DFT results

r2SCAN meta-GGA predicts that I4KNaTl2 (P2/m) (+1.5% [100] uniaxial strain) has a lowest optical phonon frequency at Γ (imaginary shown as negative) of 22.18 cm⁻¹, an ε_∞ (isotropic average) of 3.858 and a polarization-averaged long-wavelength refractive index of 1.964.
HSE06 hybrid DFT predicts that HgMgS2 (P3m1) (+0.75% [1-100] uniaxial strain) has a lowest optical phonon frequency at Γ (imaginary shown as negative) of 25.78 cm⁻¹.
GGA-PBEsol predicts that CaCu2SSe3Sn (Cm) has a lowest optical phonon frequency at Γ (imaginary shown as negative) of 36.04 cm⁻¹.
GGA-PBEsol predicts that Sc2PdAl3 (R-3m) has a lowest optical phonon frequency at Γ (imaginary shown as negative) of 122.1 cm⁻¹.
r2SCAN meta-GGA gives As2BaZr (P63/mmc) a lowest optical phonon frequency at Γ (imaginary shown as negative) of 58.56 cm⁻¹.
GGA-PBEsol predicts that Al8PdTi2 (P4/mmm) has a lowest optical phonon frequency at Γ (imaginary shown as negative) of 114.1 cm⁻¹, an e-ph resistivity at 300 K (I ∥ ab) of 26.55 μΩ cm, a phonon-limited resistivity along the c axis at 300 K of 54.23 μΩ cm, a λ_e-ph of 0.424 and an electron mean free path λ (300 K) of 5.074 nm.
PET-OMAD-S (machine-learned potential) gives C3NbSi3Sn (Pm) a lowest optical phonon frequency at Γ (imaginary shown as negative) of 131.9 cm⁻¹.
GGA-PBEsol gives CsRb2KS2 (P-4m2) (+3.6% uniaxial strain along [100]) a lowest optical phonon frequency at Γ (imaginary shown as negative) of 43.75 cm⁻¹, an ε_∞ (isotropic average) of 3.344 and a polarization-averaged long-wavelength refractive index of 1.829.
PBEsol+D3(BJ) gives AgInO4Zn2 (I-42m) a lowest optical phonon frequency at Γ (imaginary shown as negative) of 17.10 cm⁻¹.
r2SCAN meta-GGA predicts that CaO8PdV2 (P-3) (keeping the BaV2PdO8 lattice) has a lowest optical phonon frequency at Γ (imaginary shown as negative) of -116.6 cm⁻¹, an ε_∞ (isotropic average) of 5.301, a polarization-averaged long-wavelength refractive index of 2.302 and a birefringence (n_e − n_o) of -0.240.
MACE-MPA-0+D3(BJ) (machine-learned potential) predicts that In2O8SnTe (Cmmm) (at 2 GPa) has a lowest optical phonon frequency at Γ (imaginary shown as negative) of 69.56 cm⁻¹.
PET-OMat-S (machine-learned potential) gives Hg4SiGe3Te4 (P3m1) (-0.75% biaxial strain in the (0001) plane) a lowest optical phonon frequency at Γ (imaginary shown as negative) of 35.46 cm⁻¹.
r2SCAN meta-GGA gives MoNbRuTi (F-43m) a lowest optical phonon frequency at Γ (imaginary shown as negative) of 199.6 cm⁻¹.
r2SCAN meta-GGA gives AlMg2NaS4 (I-42m) a lowest optical phonon frequency at Γ (imaginary shown as negative) of 116.0 cm⁻¹, an ε_∞ (isotropic average) of 3.736, a polarization-averaged long-wavelength refractive index of 1.933 and a birefringence (n_e − n_o) of 0.017.
PET-OMat-S (machine-learned potential) gives Al3Ni5 (Cmmm) ((100) in-plane biaxial strain of +1%) a lowest optical phonon frequency at Γ (imaginary shown as negative) of 108.0 cm⁻¹.
SevenNet-l3i5 (machine-learned potential) gives Sn3PbSi (R3m) a lowest optical phonon frequency at Γ (imaginary shown as negative) of 15.51 cm⁻¹.
SevenNet-l3i5 (machine-learned potential) predicts that Al2F6Pd (Fm-3m) has a lowest optical phonon frequency at Γ (imaginary shown as negative) of -197.8 cm⁻¹.
r2SCAN+rVV10 predicts that InS6Sb2Sc (R3m) (biaxially strained by +3% in the (0001) plane, cell otherwise fixed) has a lowest optical phonon frequency at Γ (imaginary shown as negative) of -27.84 cm⁻¹.
r2SCAN meta-GGA predicts that NaNbO4Rb2 (I-42m) has a lowest optical phonon frequency at Γ (imaginary shown as negative) of 64.00 cm⁻¹, an ε_∞ (isotropic average) of 2.578, a polarization-averaged long-wavelength refractive index of 1.606 and a birefringence (n_e − n_o) of 0.056.
r2SCAN meta-GGA gives Al3Bi2GaP2 (R3m) ((0001) in-plane biaxial strain of +0.75%) a lowest optical phonon frequency at Γ (imaginary shown as negative) of 31.67 cm⁻¹.
SevenNet-l3i5 (machine-learned potential) predicts that Al3IrMg2 (R-3m) has a lowest optical phonon frequency at Γ (imaginary shown as negative) of 88.46 cm⁻¹.
r2SCAN meta-GGA gives HfMg2Pd4ScSr2 (C222) a lowest optical phonon frequency at Γ (imaginary shown as negative) of 74.01 cm⁻¹.
GGA-PBEsol predicts that Si2CGe (P-4m2) has a lowest optical phonon frequency at Γ (imaginary shown as negative) of 75.57 cm⁻¹.
r2SCAN meta-GGA predicts that LiNbO3-type ZnGeO3 (R3c) (+5.4% shear strain between [1-100] and [11-20]) has a lowest optical phonon frequency at Γ (imaginary shown as negative) of 125.4 cm⁻¹, an ε_∞ (isotropic average) of 4.302 and a polarization-averaged long-wavelength refractive index of 2.074.
r2SCAN meta-GGA gives magnesium scandium selenide (I-42m) a lowest optical phonon frequency at Γ (imaginary shown as negative) of 66.48 cm⁻¹, an ε_∞ (isotropic average) of 4.926, a polarization-averaged long-wavelength refractive index of 2.219 and a birefringence (n_e − n_o) of -0.114.
PET-MAD-S 1.6 (machine-learned potential) predicts that CaCuSi3 (I4mm) has a lowest optical phonon frequency at Γ (imaginary shown as negative) of 128.6 cm⁻¹.
HSE06 hybrid DFT gives Ag4SbSn (P4/mmm) ((110) in-plane biaxial strain of +1%) (remark: doubtful: the k-mesh, or the interpolation on it, may be too coarse) a lowest optical phonon frequency at Γ (imaginary shown as negative) of 42.22 cm⁻¹.
GGA-PBEsol predicts that B2 MnPd (Pm-3m) ((110) in-plane biaxial strain of +1%) (remark: not the ground state) has a lowest optical phonon frequency at Γ (imaginary shown as negative) of 196.1 cm⁻¹.
MACE-MPA-0 (machine-learned potential) gives LaBiCu2O2Te2 (P4mm) (on the lattice of LaYCu2O2Te2) a lowest optical phonon frequency at Γ (imaginary shown as negative) of 29.77 cm⁻¹.
PET-OMAD-S+D3(BJ) (machine-learned potential) gives S6SnTiZr (P3m1) (-2% [11-20] uniaxial strain) a lowest optical phonon frequency at Γ (imaginary shown as negative) of 34.32 cm⁻¹.
GAM gives BeHgMgTe3 (Imm2) a lowest optical phonon frequency at Γ (imaginary shown as negative) of 25.73 cm⁻¹.
r2SCAN meta-GGA gives AgCuIn2S4 (I-4) a lowest optical phonon frequency at Γ (imaginary shown as negative) of 47.64 cm⁻¹, an average lattice thermal conductivity at 300 K of 2.715 W m⁻¹ K⁻¹, a κ_ph ∥ c at 300 K of 2.681 W m⁻¹ K⁻¹ and a directionally averaged lattice thermal conductivity at 300 K without isotope scattering of 2.723 W m⁻¹ K⁻¹.